Calculated properties

r2SCAN meta-GGA predicts that Sc₃Al (P6₃/mmc, #194) has an atomic volume of 21.8 Å3/atom. r2SCAN meta-GGA gives Ti5Sn3O (P63/mcm) an atomic volume of 16.6 Å3/atom.